Calculations on Cs3Dy3ZrS8 (R-3m) with r2SCAN+rVV10 yield a quadrupole coupling size (Zr) of 5.57 MHz and a highest NQR line (Zr) of 1.67 MHz. With r²SCAN, we obtain for Ca8InAl2 (Immm) a quadrupole coupling size (Al) of 3.60 MHz and a highest NQR line (Al) of 0.955 MHz.